DFT results

formula  case  method  remark  result
W(110), with half a layer of O in threefold hollows (2×1)  reaction Hf(NMe2)4 → Hf(NMe2)3* + NMe2* (Hf(NMe2)4 = tetrakis(dimethylamido)hafnium) at a full inhibitor layer of butanethiol (bound by BuSH → C4H9S* + ½ H2; 5.3 per nm²), less one molecule per cell,, 1.70 nm² cell  optB88-vdW//r2SCAN+rVV10  not checked against measurements; from a constrained structure, not a true saddle; the reference layer relaxed to a lower form  transition-state energy (relative to the separated reactants) 2.28 eV; activation barrier (from the adsorbed state) 3.12 eV
amorphous TiO2 with 4.1 OH per nm², carrying the product of Ru(acac)2(CO)2 → Ru(acac)2(CO)* + CO  reaction Ru(acac)2(CO)* + H2 → RuH(acac)(CO)* + Hacac, 1.46 nm² periodic slab, gas held at 10 Pa  transition-state theory on r2SCAN+rVV10  not checked against measurements; one patch of a glass that a learned potential made  Arrhenius activation energy of the reaction from the adsorbed state (250 °C) 0.85 eV; log10 of the prefactor of the reaction from the adsorbed state in s⁻¹ (250 °C) 9.9; log10 of the rate constant of the reaction from the adsorbed state in s⁻¹ (250 °C) 1.8; log10 of the reaction probability per collision (250 °C) -12.5
a-SiO2 with an OH site density of 4.1 sites/nm²  trihydrido(trimethylamine)aluminium adsorbed on a full inhibitor layer of (dimethylamino)trimethylsilane (bound by SiMe3(NMe2) + H* → SiC3H9* + C2H7N; 2.8 per nm²), less one molecule per cell,, 1.45 nm² periodic slab, gas held at 10 Pa  transition-state theory on optB88-vdW//r2SCAN+rVV10  not checked against measurements; one patch of a glass that a learned potential made; the slab has a lower form; with estimated vibrations  log10 of the equilibrium fractional coverage by the intact molecule, ignoring reactions (250 °C) -5.1
clean (111) facet of Cu  reaction Al(iBu)3 → Al(iBu)2* + iBu* (Al(iBu)3 = triisobutylaluminium) at a full inhibitor layer of aniline (bound by aniline → C6H6N* + ½ H2; 5.4 per nm²), less one molecule per cell,, 1.48 nm² periodic slab, gas held at 10 Pa  transition-state theory on optB88-vdW//r2SCAN+rVV10  not checked against measurements; a surface atom is drawn up, over an unknown barrier; from a constrained structure, not a true saddle; with estimated vibrations  log10 of the rate constant of the reaction from the adsorbed state in s⁻¹ (250 °C) -7.3
amorphous HfO2 with 6.7 F per nm²  reaction F* + HfCp(NMe2)3 → NMe2* + Hf(C5H5)F(NMe2)2 (HfCp(NMe2)3 = (cyclopentadienyl)tris(dimethylamido)hafnium), 1.19 nm² cell, gas at 10 Pa  transition-state theory on r2SCAN+rVV10  this method missed its lab check on sticking probabilities; one patch of a glass that a learned potential made; the saddle may be that of another motion; the slab has a lower form  Arrhenius activation energy of the reaction from the adsorbed state (250 °C) 1.07 eV; log10 of the prefactor of the reaction from the adsorbed state in s⁻¹ (250 °C) 15.0; log10 of the rate constant of the reaction from the adsorbed state in s⁻¹ (250 °C) 4.7; log10 of the reverse rate constant in s⁻¹ (250 °C) 8.5; log10 of the reaction probability per collision (250 °C) 0.0
β-Si3N4(0001) with 6.0 OH and 6.0 NH per nm², carrying the product of O-H* + Ru(cymene)(chd) → O-Ru(cymene)(chd·H)*  reaction Ru(cymene)(chd·H)* + H2 → RuH(cymene)* + chd·H2, 1.50 nm² periodic slab, gas held at 10 Pa  transition-state theory on optB88-vdW//r2SCAN+rVV10  not checked against measurements; the slab has a lower form  Arrhenius activation energy of desorption of the gaseous product (250 °C) 0.47 eV; log10 of the rate constant of desorption of the gaseous product in s⁻¹ (250 °C) 12.0
clean (0001) facet of Ru  reaction [C6H17N2Si]* + TiCl4 → Cl* + [C6H17N2Si]TiCl3* at a full inhibitor layer of bis(dimethylamino)dimethylsilane (bound by SiMe2(NMe2)2 → SiC6H17N2* + ½ H2; 1.9 per nm²), 1.57 nm² periodic slab, gas held at 10 Pa  transition-state theory on optB88-vdW//r2SCAN+rVV10  not checked against measurements; from a constrained structure, not a true saddle; the adsorbed precursor is ionized, so this holds only at about one per cell; with estimated vibrations  log10 of the rate constant of the reaction from the adsorbed state in s⁻¹ (250 °C) 7.6
dimerized Si(100)-(2×1) surface saturated with one H atom per dimer atom  reaction Si-H* + Hf(OiPr)4 → Si-Hf(OiPr)3* + iPrOH (Hf(OiPr)4 = tetraisopropoxohafnium), 2.36 nm² periodic slab, gas held at 10 Pa  transition-state theory on r2SCAN+rVV10  this method missed its lab check on sticking probabilities; with estimated vibrations  log10 of the prefactor of the reaction from the adsorbed state in s⁻¹ (250 °C) 12.9; log10 of the rate constant of the reaction from the adsorbed state in s⁻¹ (250 °C) 2.3